Task: estimate the hybrid DFT (HSE06) result for interstitial C next to interstitial N in diamond cubic Si (space group Fd-3m) (in its lowest form at each charge).
Answer: transition level ε(0/−1) measured from the VBM 0.84 eV, pressure derivative of the (0/-1) level position above the valence-band maximum -8 meV/GPa and d(E_C − E_T)/dp, 0/-1 level -10 meV/GPa

Q: What does G0W0 from r²SCAN + r²SCAN+rVV10 relaxation energies give for a Si_Te center in ZnTe (remark: spin-orbit coupling matters here, and is left out; not converged with the cell's size; not checked against measurements)?
A: The transition level ε(−1/−2) measured from the VBM is 1.24 eV.

Q: What does hybrid DFT (HSE06) give for S-site I in free-standing 1T-SnS₂ single layer (remark: such values missed their lab check)?
A: The transition level ε(+1/0) measured from the VBM is 2.01 eV, the transition level ε(+1/0) measured down from the CBM is 0.51 eV and the (+1/0) charge transition level relative to the vacuum level is -5.43 eV.

Task: estimate the DD-RSH-CAM result for a Ta_La center in A-La₂O₃ (remark: spin-orbit coupling matters here, and is left out; less sure for a partly filled d or f shell; r2SCAN misplaces the host's 4f levels; a charge may not be stable; the host's gap may be too wide).
Answer: transition level ε(−2/−3) measured from the VBM 5.46 eV, transition level ε(−2/−3) measured down from the CBM 0.82 eV, transition level ε(−3/−4) measured from the VBM 5.57 eV and transition level ε(−3/−4) measured down from the CBM 0.71 eV

Task: estimate the hybrid DFT (HSE06) result for a Nb_Ta center in B-Ta₂O₅ (remark: less sure for a partly filled d or f shell; a charge may not be stable; the host's gap is unsure).
Answer: transition level ε(−1/−2) measured from the VBM 4.72 eV and transition level ε(−1/−2) measured down from the CBM 0.04 eV

Q: What does r²SCAN+rVV10 + spin-orbit coupling give for the W interstitial defect inside an unsupported 2H-WSe₂ monolayer with 2% in-plane biaxial tensile strain (remark: the same atoms are lower as another defect; such values missed their lab check)?
A: The transition level ε(+1/0) measured from the VBM is 0.12 eV, the transition level ε(+1/0) measured down from the CBM is 1.04 eV, the (+1/0) charge transition level relative to the vacuum level is -5.04 eV, the transition level ε(0/−1) measured from the VBM is 1.30 eV, the transition level ε(0/−1) measured down from the CBM is -0.13 eV and the (0/-1) charge transition level relative to the vacuum level is -3.87 eV.

Q: What does DFT (r2SCAN) give for a nearest-neighbor Fᵢ–F_O pair in low quartz (SiO₂) (most favourable atomic arrangement for each defect charge) (remark: the pair may not be bound; not checked against measurements)?
A: The transition level ε(0/−2) measured from the VBM is 6.17 eV, the pressure derivative of the (0/-2) level position above the valence-band maximum is -33 meV/GPa and the d(E_C − E_T)/dp, 0/-2 level is 126 meV/GPa.

Task: estimate the DD-RSH-CAM result for a Ni_B center in BN (space group F4̄3m) (remark: less sure for a partly filled d or f shell; a charge may not be stable; this method missed its lab check).
Answer: transition level ε(−1/−2) measured from the VBM 6.39 eV and transition level ε(−1/−2) measured down from the CBM 0.15 eV